Relaxed structures from a DFT study of Mo(C6H6)2 adsorbed on bare Ru(0001)

They can include metastable forms and reference structures, such as a clean host or a free molecule. Learned potentials proposed many of the starting structures, and made any amorphous part.

A slab (12 C, 12 H, 1 Mo and 64 Ru atoms), relaxed in r2SCAN+rVV10 with the first 32 atoms held:
89
Lattice="10.788 0 0 -5.394 9.3427 0 0 0 27" pbc="T T F"
Ru 0 1.557 5
Ru 2.697 1.557 5
Ru 5.394 1.557 5
Ru 8.091 1.557 5
Ru -1.349 3.893 5
Ru 1.349 3.893 5
Ru 4.045 3.893 5
Ru 6.743 3.893 5
Ru -2.697 6.229 5
Ru 0 6.229 5
Ru 2.697 6.229 5
Ru 5.394 6.229 5
Ru -4.045 8.564 5
Ru -1.349 8.564 5
Ru 1.349 8.564 5
Ru 4.045 8.564 5
Ru 1.349 0.779 7.126
Ru 4.045 0.779 7.126
Ru 6.743 0.779 7.126
Ru 9.44 0.779 7.126
Ru 0 3.114 7.126
Ru 2.697 3.114 7.126
Ru 5.394 3.114 7.126
Ru 8.091 3.114 7.126
Ru -1.349 5.45 7.126
Ru 1.349 5.45 7.126
Ru 4.045 5.45 7.126
Ru 6.743 5.45 7.126
Ru -2.697 7.786 7.126
Ru 0 7.786 7.126
Ru 2.697 7.786 7.126
Ru 5.394 7.786 7.126
Ru 2.703 1.55 9.237
Ru -1.346 3.884 9.233
Ru 1.355 3.887 9.233
Ru 4.057 3.882 9.22
Ru -2.714 6.225 9.246
Ru 0.013 6.234 9.227
Ru 4.054 8.549 9.249
Ru -4.019 8.553 9.228
Ru -1.329 8.557 9.235
Ru 0.01 1.546 9.255
Ru 5.399 1.546 9.255
Ru 8.097 1.55 9.258
Ru 6.746 3.889 9.257
Ru 2.715 6.221 9.251
Ru 5.404 6.223 9.254
Ru 1.357 8.568 9.261
Ru 1.342 0.79 11.29
Ru 4.046 0.805 11.288
Ru 6.73 0.811 11.292
Ru 9.457 0.803 11.287
Ru 0.032 3.09 11.277
Ru 2.704 3.126 11.286
Ru 5.363 3.064 11.292
Ru 8.076 3.096 11.315
Ru -1.313 5.434 11.279
Ru 1.355 5.409 11.268
Ru 3.983 5.393 11.314
Ru 0.004 7.804 11.291
Ru 2.716 7.762 11.347
Ru 6.693 5.403 11.441
Ru -2.693 7.802 11.37
Ru 5.397 7.912 11.378
C -2.688 4.808 13.219
C -1.519 6.99 13.32
H 1.877 8.159 13.27
C -1.439 5.544 13.362
Mo 4.826 6.705 13.385
H 8.159 3.728 13.453
H -0.597 7.552 13.535
C -2.778 7.664 13.529
C 6.857 5.45 13.683
H 1.793 5.686 13.766
C 2.695 7.668 13.832
H -0.597 5.064 13.851
H -2.704 8.68 13.911
C -3.866 6.848 14.121
H 9.128 0.198 14.223
C 2.572 6.298 14.214
H 6.251 4.762 14.277
C 3.672 8.489 14.48
C 3.452 5.733 15.141
H -3.915 6.984 15.204
H 3.384 4.677 15.372
C 4.516 7.925 15.433
C 4.443 6.541 15.739
H 5.284 8.534 15.892
H 5.151 6.105 16.432

The free adsorbate (12 C, 12 H and 1 Mo atoms), relaxed in r2SCAN+rVV10:
25
pbc="F F F"
Mo -0.571 -0.575 0.419
C -2.6 -0.638 -0.469
C -1.785 0.307 -1.158
C -1.102 1.334 -0.436
C -1.252 1.413 0.983
C -2.068 0.471 1.674
C -2.714 -0.572 0.951
H -3.045 -1.465 -1.005
H -1.613 0.192 -2.219
H -0.417 1.997 -0.949
H -0.676 2.137 1.543
H -2.109 0.48 2.755
H -3.263 -1.337 1.483
C 2.419 0.769 0.425
C 1.817 -0.281 1.113
C 1.32 -1.437 0.396
C 1.302 -1.333 -1.049
C 1.921 -0.258 -1.684
C 2.496 0.789 -0.967
H 2.856 1.581 0.996
H 1.897 -0.322 2.193
H 1.236 -2.411 0.89
H 0.989 -2.187 -1.638
H 1.968 -0.254 -2.768
H 2.992 1.602 -1.48

A slab (12 C, 12 H, 1 Mo and 64 Ru atoms), relaxed in rev-vdW-DF2 with the first 32 atoms held:
89
Lattice="10.8452 0 0 -5.4226 9.3922 0 0 0 27.1431" pbc="T T F"
Ru 0 1.565 5.026
Ru 2.711 1.565 5.026
Ru 5.423 1.565 5.026
Ru 8.134 1.565 5.026
Ru -1.356 3.914 5.026
Ru 1.356 3.914 5.026
Ru 4.066 3.914 5.026
Ru 6.779 3.914 5.026
Ru -2.711 6.262 5.026
Ru 0 6.262 5.026
Ru 2.711 6.262 5.026
Ru 5.423 6.262 5.026
Ru -4.066 8.609 5.026
Ru -1.356 8.609 5.026
Ru 1.356 8.609 5.026
Ru 4.066 8.609 5.026
Ru 1.356 0.783 7.164
Ru 4.066 0.783 7.164
Ru 6.779 0.783 7.164
Ru 9.49 0.783 7.164
Ru 0 3.131 7.164
Ru 2.711 3.131 7.164
Ru 5.423 3.131 7.164
Ru 8.134 3.131 7.164
Ru -1.356 5.479 7.164
Ru 1.356 5.479 7.164
Ru 4.066 5.479 7.164
Ru 6.779 5.479 7.164
Ru -2.711 7.827 7.164
Ru 0 7.827 7.164
Ru 2.711 7.827 7.164
Ru 5.423 7.827 7.164
Ru 0.009 1.554 9.301
Ru 2.716 1.558 9.285
Ru 5.427 1.555 9.303
Ru 8.139 1.559 9.306
Ru -1.354 3.905 9.281
Ru 1.361 3.908 9.28
Ru 4.077 3.902 9.269
Ru 6.781 3.911 9.306
Ru -2.73 6.259 9.295
Ru 0.012 6.267 9.275
Ru 2.727 6.254 9.296
Ru 5.432 6.256 9.303
Ru -4.042 8.598 9.278
Ru -1.339 8.603 9.284
Ru 1.362 8.613 9.31
Ru 4.074 8.596 9.295
Ru 4.064 0.808 11.349
Ru 9.504 0.807 11.348
Ru 0.032 3.107 11.338
Ru 2.716 3.142 11.347
Ru 1.36 5.438 11.329
Ru -1.321 5.463 11.338
Ru 1.35 0.795 11.35
Ru 6.767 0.813 11.354
Ru 5.391 3.081 11.354
Ru 8.12 3.111 11.375
Ru 4.004 5.422 11.373
Ru -2.71 7.841 11.434
Ru 0.004 7.845 11.351
Ru 2.732 7.802 11.406
Ru 5.426 7.949 11.435
Ru 6.726 5.434 11.501
C -2.706 4.836 13.284
H 1.882 8.183 13.339
C -1.457 5.58 13.43
C -1.541 7.03 13.398
H 8.203 3.75 13.523
Mo 4.847 6.736 13.459
H -0.618 7.599 13.623
C -2.808 7.699 13.602
C 6.888 5.475 13.753
H 1.828 5.695 13.837
H -0.608 5.098 13.922
C 2.716 7.696 13.899
H -2.742 8.723 13.988
C -3.893 6.873 14.197
H 9.176 0.194 14.269
C 2.606 6.321 14.288
H 6.285 4.775 14.351
C 3.696 8.529 14.537
C 3.489 5.767 15.228
H -3.939 7.009 15.288
H 3.427 4.706 15.472
C 4.553 7.973 15.493
C 4.48 6.588 15.819
H 5.326 8.594 15.946
H 5.195 6.159 16.521

A slab (12 C, 12 H, 1 Mo and 64 Ru atoms), relaxed in vdW-DF2 with the first 32 atoms held:
89
Lattice="11.1785 0 0 -5.5893 9.6809 0 0 0 27.9774" pbc="T T F"
Ru 0 1.613 5.181
Ru 2.795 1.613 5.181
Ru 5.589 1.613 5.181
Ru 8.384 1.613 5.181
Ru -1.398 4.034 5.181
Ru 1.398 4.034 5.181
Ru 4.191 4.034 5.181
Ru 6.987 4.034 5.181
Ru -2.795 6.455 5.181
Ru 0 6.455 5.181
Ru 2.795 6.455 5.181
Ru 5.589 6.455 5.181
Ru -4.191 8.874 5.181
Ru -1.398 8.874 5.181
Ru 1.398 8.874 5.181
Ru 4.191 8.874 5.181
Ru 1.398 0.807 7.384
Ru 4.191 0.807 7.384
Ru 6.987 0.807 7.384
Ru 9.782 0.807 7.384
Ru 0 3.227 7.384
Ru 2.795 3.227 7.384
Ru 5.589 3.227 7.384
Ru 8.384 3.227 7.384
Ru -1.398 5.647 7.384
Ru 1.398 5.647 7.384
Ru 4.191 5.647 7.384
Ru 6.987 5.647 7.384
Ru -2.795 8.068 7.384
Ru 0 8.068 7.384
Ru 2.795 8.068 7.384
Ru 5.589 8.068 7.384
Ru 0.004 1.608 9.579
Ru 2.8 1.611 9.574
Ru 5.595 1.603 9.594
Ru 8.391 1.61 9.576
Ru -1.394 4.031 9.577
Ru 1.404 4.034 9.578
Ru 4.207 4.025 9.566
Ru 6.978 4.029 9.569
Ru -2.796 6.464 9.57
Ru 0.008 6.45 9.572
Ru 2.8 6.46 9.566
Ru 5.597 6.45 9.575
Ru -4.178 8.864 9.566
Ru -1.386 8.875 9.593
Ru 1.4 8.874 9.593
Ru 4.19 8.865 9.566
Ru 1.4 0.811 11.707
Ru 4.184 0.81 11.709
Ru 6.999 0.811 11.706
Ru 9.782 0.81 11.71
Ru 0.004 3.223 11.699
Ru 2.791 3.223 11.707
Ru 5.59 3.205 11.718
Ru 8.386 3.228 11.707
Ru -1.399 5.643 11.702
Ru 1.399 5.644 11.707
Ru -2.778 8.081 11.715
Ru 0.004 8.06 11.702
Ru 2.789 8.071 11.718
Ru 4.07 5.571 11.775
Ru 7.103 5.579 11.786
Ru 5.594 8.211 11.784
Mo 5.574 6.46 13.514
H -1.489 5.864 14.502
H -0.706 8.152 15.051
C -0.81 6.017 15.334
H 3.138 5.469 15.54
C 4.129 5.894 15.621
C -0.371 7.31 15.646
C 4.295 7.299 15.637
H 3.428 7.942 15.556
H 5.137 3.977 15.652
C 5.262 5.051 15.694
C 5.59 7.86 15.721
H 5.717 8.934 15.707
H -0.684 3.92 15.812
H 7.427 4.966 15.828
C 6.559 5.609 15.785
C 6.722 7.014 15.798
H -3.463 7.439 15.848
C -0.358 4.919 16.076
C 0.518 7.505 16.711
H 0.859 8.505 16.954
C 0.53 5.116 17.141
C 0.967 6.409 17.459
H 0.882 4.269 17.718
H 1.656 6.56 18.282
